Simulation summary

1. the gas-phase dissociative electron attachment e⁻ + Ir(SiH3)(CO) → Ir(CO)⁻ + SiH3: CCSD(T)//ωB97X-D3(BJ) (remark: not checked against measurements) Eth (thermochemical, 0 K) 1.48 eV
2. the gas-phase dissociative ionization e⁻ + AuCl3 → AuCl2 + Cl⁺ + 2 e⁻: r2SCAN-D4//ωB97X-D3(BJ) (remark: not checked against measurements) Eth (thermochemical, 0 K) 14.35 eV
3. gas-phase dipolar dissociation e⁻ + SnF2(NH2)2 → SnF2(NH2)⁻ + NH2⁺ + e⁻: PBE0-D3(BJ)//ωB97X-D3(BJ) (remark: not checked against measurements) Eth (thermochemical, 0 K) 10.94 eV
4. gas-phase electron-impact dissociative ionization Nb(O)H + e⁻ → H⁺ + NbO + 2e⁻: ωB97M-V//ωB97X-D3(BJ) (remark: not checked against measurements) Eth (thermochemical, 0 K) 16.23 eV
5. gas-phase DEA reaction IrO(OH)2 + e⁻ → Ir(OH)2 + O⁻: B2GP-PLYP-D3(BJ)//ωB97X-D3(BJ) (remark: not checked against measurements; includes a large, rough spin-orbit shift; a ground state's spin is unsure) Eth (thermochemical, 0 K) 3.71 eV
6. gas-phase dissociative electron attachment e⁻ + Zn(allyl)Cl → ZnCl⁻ + allyl: ωB97M-V//ωB97X-D3(BJ) (remark: not checked against measurements) Eth (thermochemical, 0 K) 0.33 eV
7. the gas-phase dissociative ionization e⁻ + SbClBr2 → SbBr2⁺ + Cl + 2 e⁻: CCSD(T)//ωB97X-D3(BJ) (remark: not checked against measurements) Eth (thermochemical, 0 K) 11.35 eV
8. gas-phase dissociative ionization e⁻ + Nb(vinyl)Cl4 → NbCl4⁺ + C2H3 + 2 e⁻: B2GP-PLYP-D3(BJ)//ωB97X-D3(BJ) (remark: not checked against measurements) Eth (thermochemical, 0 K) 9.79 eV